DFT results

| crystal | system | method | remark | result |
|---|---|---|---|---|
| aminated monoclinic HfO2(001) surface with 3.8 NH2 and 3.8 OH groups per nm² (all in bridging sites) | reaction N-H* + HfCl4 → N-HfCl3* + HCl, 1.06 nm² of surface per supercell | rev-vdW-DF2//r2SCAN+rVV10 | r2SCAN+rVV10 missed its lab check on barriers; the slab has a lower form | activation barrier from the adsorbed state 1.45 eV; transition-state energy referenced to the reactants at infinite separation -0.50 eV |
| bare TiN(100) | reaction [C6H5O3P]H* + MoCl5 → [C6H5O3P]MoCl4* + HCl at a full inhibitor layer of phenylphosphonic acid (bound by PhPO3H2 → PC6H6O3* + ½ H2; 4.5 per nm²), 1.78 nm² cell | r2SCAN+rVV10 | not checked against measurements; from a constrained structure, not a true saddle; the adsorbed precursor is ionized, so this holds only at about one per cell | activation barrier from the adsorbed state 3.41 eV |